crystal, space group, theory, result
C3H6N14O2, P-1, r2SCAN+rVV10, electron mass 10° off the a-axis 4.8 m_e; effective mass of electrons at an angle of 13° to [011] 20 m_e; effective mass of electrons at an angle of 18° to [01−1] 28 m_e
orthorhombic InNb₂F₁₁, "Ibam, no. 72", r2SCAN, effective mass of electrons along the crystallographic a axis 2.3 m_e; electron effective mass along the b axis 3.6 m_e